Simulation summary

Crystal & Space group & Method & Modulus of rigidity (G) [GPa] & Young's modulus (Y) [GPa] \\
\hline
Bi$_5$CoFe$_4$O$_{15}$ & No. 161 & r2SCAN & 47 & 124 \\